Calculated properties

We ran PET-OMAD-S (machine-learned potential) on Zr4IrPt3Ga2Al2 (Imm2) (remark: doubtful: the cell and its end members may not have kept one structure) and found that its energy of mixing from Zr2Pt2GaAl and Zr2Ir2GaAl in the P-6m2 structure is -3.190 meV/atom.